r²SCAN+rVV10 run on cubic aluminum indium phosphide (Al3InP4) (P-43m) (remark: doubtful: it includes the strain energy of another functional's geometry) finished: energy of mixing ΔE_mix (reference states: InP and AlP, both in space group F-43m) = 10.55 meV/atom